We ran PBE+D3(BJ) on PbSiSb2 [R3m] and found that its mass density is 5.713 g/cc, its mean nearest-neighbour (NN) spacing is 2.682 Å, its cell length a is 4.154 Å, its length of lattice vector c is 27.94 Å and its average distance from the Sb site to the atoms in its nearest-neighbour shell is 2.641 Å. As measured, Se (phase not stated) has a density of 4.8 g/cm³ (given as specific gravity). When selenium [C2/m] is calculated with PBE+D3(BJ), the mass density is 5.974 g/cc, the mean nearest-neighbour (NN) spacing is 2.666 Å, the cell length a is 6.728 Å, the b-axis length is 3.792 Å, the length of lattice vector c is 5.164 Å and the cell angle beta (conventional cell) is 91.23 deg.